Simulation summary

DFT (r2SCAN) gives BaRu3Si2 in P6/mmm a ΔH$_f$ of -0.43 eV per atom.